First-principles data

With r²SCAN+rVV10 on rescaled PBEsol geometries, we obtain for the B step (close-packed, with a triangular microfacet) on the (111) surface of NiSi2 (fluorite structure, unreconstructed, terrace ending in a whole Si-Ni-Si layer, one layer high, from the vicinal (553) surface with terraces 14.3 Å wide, second lowest-energy edge termination in PBEsol at midway chemical potentials, whose least coordinated atom is Ni with 4 neighbours, with 1 fewer Si atom per period than the crystal and its terraces would have) (remark: rough, as it depends on the slab's thickness; such dipoles came out smaller than the few measured ones) a step dipole per period along the edge (positive values lower the work function) of -0.129 D.
Calculations on gas-phase fragmentation of the ZnBr2⁻ anion to Br⁻ and neutral ZnBr with ωB97M-V//ωB97X-D3(BJ) (remark: not checked against measurements) yield a reaction energy for dissociation at 0 K of 1.75 eV.
With r²SCAN+rVV10, we obtain for a w-AlN(0001) capacitor (Mo(110) electrodes, shorted, V = 0) (10-cation-layer monodomain film, abrupt interfaces, body-centered cubic molybdenum strained to match) (remark: the same calculation in HSE06 missed its lab check) an n-type Schottky barrier with polarisation pointing away from the interface of 2.28 eV, an electron Schottky barrier height with polarization pointing toward the interface of 2.92 eV, an EF − EV at the interface that the polarisation points away from of 2.67 eV and a hole Schottky barrier height with polarization pointing toward the interface of 2.02 eV.
Calculations on the reaction CH3CH2CH* → CH3CH2C* + H* on Al-terminated θ-CuAl2(001) with RPBE//rev-vdW-DF2 (remark: the surface itself rearranges) yield an activation energy from the adsorbed reactant of 1.37 eV.